Ga4Se3S in #156, -4.5% biaxial strain in the (0001) plane, other dimensions held
functional: HSE06@PBE
theoretical bandgap energy: 2.10 eV

In2Te5 in #87
functional: HSE
theoretical bandgap energy: 1.43 eV

AlGaMgO4 in #160
functional: GGA-PBEsol
theoretical bandgap energy: 2.93 eV

ZrNBr in Pmmn, on the lattice of ZrNI
functional: PBE+D3(BJ)
theoretical bandgap energy: 1.77 eV

SiO2 in I41/amd, at 9 GPa
functional: PBE+D3(BJ)
theoretical bandgap energy: 6.56 eV
expt.: SiO2 (amorphous) at ambient pressure: band gap = 8.9 eV (approximate)

SiWO5 in #107, at 3 GPa
functional: GGA-PBE
theoretical bandgap energy: 1.65 eV

Ta2Si in #140, +1.5% biaxial strain in the (001) plane
functional: GGA-PBE
theoretical bandgap energy: 0.00 eV
expt.: unstrained Ta2Si (I4/mcm): band gap = 0 eV (metallic, no gap)

Al2B2N3P in #25
functional: AM05
theoretical bandgap energy: 0.97 eV

SnZrS2Se2, 2D slab
functional: HSE
remark: doubtful: so small a gap may close between the k-points
theoretical bandgap energy: 0.10 eV

rutile-type ZrO2, +1.2% biaxial strain in the (100) plane
functional: GGA-PBE
theoretical bandgap energy: 3.48 eV
expt.: ZrO2 (phase not stated): band gap = 5.8 eV (gate oxide)

Zr2NTe in #25
functional: LAK
theoretical bandgap energy: 0.00 eV

LaNdO3 in #156
functional: GGA-PBEsol
theoretical bandgap energy: 0.33 eV

InAlBi2 in Amm2
functional: TPSS
theoretical bandgap energy: 0.00 eV

V2Mo2O11 in #166, -1.5% uniaxial strain along [0001], other dimensions held
functional: PBE0
theoretical bandgap energy: 2.44 eV

SnSiGeO6 in #1
functional: HSE06@PBE
theoretical bandgap energy: 4.81 eV

HfSiO4 in #65
functional: revPBE
theoretical bandgap energy: 2.04 eV
expt.: HfSiO4 (amorphous): band gap = 6.0 eV

HfGeO4 in #119, on the lattice of HfTiO4
functional: r²SCAN
theoretical bandgap energy: 3.10 eV

CaCl2 in #225
functional: r²SCAN
theoretical bandgap energy: 5.44 eV
expt.: CaCl2 (Pnnm): band gap = 10.5 eV (single crystal, XPS and quantum yield)

zinc-blende SiGe in F-43m
functional: RPBE+SOC
theoretical bandgap energy: 0.57 eV
expt.: Si0.5Ge0.5 (alloy, amorphous): optical gap = 1.43 eV (film, hydrogenated a-Si,Ge:H, about 50 at.% Ge, magnetron sputtered, Tauc plot)

CdHgSe2 in #160
functional: B3PW91
theoretical bandgap energy: 0.52 eV

BiSbSe3, sheet
functional: HSE06@PBE
theoretical bandgap energy: 1.04 eV

MnFeCo2 in #99
functional: WC
remark: doubtful
theoretical bandgap energy: 0.00 eV

ZnPtO3 in Cmcm, at 2 GPa
functional: r²SCAN
theoretical bandgap energy: 1.52 eV

GeBiSbS4, sheet
functional: GGA-PBE
remark: doubtful: so small a gap may close between the k-points
theoretical bandgap energy: 0.03 eV